{"compound": "third transition state in the aqueous oxidation of the Si-B bond of SiH2(OH)-BH3⁻ (a cluster model of boron-doped silicon) by H2SO5", "system": "3 further explicit waters, etchant at 1 mol/L, its parts already together, multistep oxidation; at this point: H transfer", "method": "ωB97M-V/SMD//B3LYP-D4", "Wiberg index of the scissile Si–B bond to the leaving group": 0.35, "central Si atomic charge (IAO) [e]": 1.24, "IAO charge on the leaving B [e]": -0.35}